vdW-DF-cx gives TiHf₂NbO₈ in P2 (+1.5% [010] uniaxial strain, lateral dimensions fixed) a largest atomic spin magnetic moment of 0.428 Bohr magnetons.
BLYP predicts that Ca2CdNiO6 in P4/mmm (on the lattice of Ca2CuNiO6) (remark: doubtful) has a largest atomic spin magnetic moment of 0.215 Bohr magnetons.
r²SCAN gives Sr₂SbCoO₅ in Ima2 a largest atomic spin magnetic moment of 2.540 Bohr magnetons.
LDA gives CoSbO₄ in I4̄m2 (biaxial ε∥ = +0.8%, (100) plane) (remark: doubtful) a largest atomic spin magnetic moment of 0.601 Bohr magnetons.
PBE+U gives SrCaNiF₆ in Aea2 a largest atomic spin magnetic moment of 1.840 Bohr magnetons.
GGA-PBEsol predicts that Ti₃VO₈ in Cmmm has a largest atomic spin magnetic moment of 0.824 Bohr magnetons.
LAK predicts that VTaO₄ in I4₁md has a largest atomic spin magnetic moment of 1.840 Bohr magnetons.
PBE+U gives GaCrO₃ in R3c (lattice fixed to that of InCrO₃) a largest atomic spin magnetic moment of 3.068 Bohr magnetons.
LDA gives FeF3 in Pm-3m (+1.6% biaxial strain in the (001) plane) a largest atomic spin magnetic moment of 4.270 Bohr magnetons, a strain-induced change in total energy of 3.239 meV per atom and a direction-averaged in-plane stress σip (positive for tension) of 3.152 GPa. In experiments on unstrained FeF3 (pyrochlore, Fd-3m), the ordered moment is 3.32 μB (for Fe, neutron diffraction).
GGA-PBEsol gives CrN in I4/mmm a largest atomic spin magnetic moment of 2.167 Bohr magnetons. When CrN (NaCl type) is measured, the ordered moment is 2.4 μB (for Cr, low temperature, neutron diffraction).
GGA-PBEsol gives CrPt₂CoO₄ in C2/m a largest atomic spin magnetic moment of 2.659 Bohr magnetons.
GGA-PBEsol gives ilmenite-type MnSnO₃ (uniaxial [11̄00] strain of +0.75%) a largest atomic spin magnetic moment of 4.305 Bohr magnetons, a strain-induced change in total energy of 0.309 meV per atom and a σ_uniaxial (tensile > 0) of 1.246 GPa.
GGA-PBEsol predicts that CoZn₅O₆ in P3m1 (+2% biaxial strain in (0001), no Poisson relaxation) has a largest atomic spin magnetic moment of 2.541 Bohr magnetons, a strain-induced change in total energy of 8.676 meV per atom and a direction-averaged in-plane stress σip (positive for tension) of 5.996 GPa.
GGA-PBEsol predicts that MnGeO₃ in R3 (lattice fixed to that of MnSnO₃) has a largest atomic spin magnetic moment of 4.321 Bohr magnetons. When unstrained MnGeO3 (orthopyroxene (enstatite type), Pbca) is measured, the ordered moment is 4.37 μB (for Mn, 1.1 K, first Mn sublattice, neutron diffraction).
r²SCAN predicts that K₃Mn₂ZnF₉ in P4/mmm has a largest atomic spin magnetic moment of 4.620 Bohr magnetons.
GGA-PBE predicts that Cr₄S₃Se₃ in R3 has a largest atomic spin magnetic moment of 3.170 Bohr magnetons.
PW91 predicts that MnCo3PbGa3 in R3 has a largest atomic spin magnetic moment of 3.053 Bohr magnetons.
PW91 gives Sr2MnPtO6 in P4/mmm (remark: doubtful) a largest atomic spin magnetic moment of 3.001 Bohr magnetons.
PBE+U gives Gd₅Ni₆Ga₁₁ in Cmmm a largest atomic spin magnetic moment of 6.920 Bohr magnetons.
r²SCAN predicts that WCrO₄ in P4̄2₁m (biaxial ε∥ = +1.5%, (110) plane) has a largest atomic spin magnetic moment of 2.278 Bohr magnetons.
PBE+U predicts that Mn₅Ni₃O₁₂ in Im3̄ has a largest atomic spin magnetic moment of 4.660 Bohr magnetons.
r²SCAN predicts that MgMnZn8O10 in P3m1 has a largest atomic spin magnetic moment of 4.450 Bohr magnetons.
RPBE+U gives a 2D slab of NiO₈Cl₂ (+1% in-plane biaxial strain) a largest atomic spin magnetic moment of 1.842 Bohr magnetons.
GGA-PBEsol predicts that NiAs2O4 in P42/mbc has a largest atomic spin magnetic moment of 1.549 Bohr magnetons.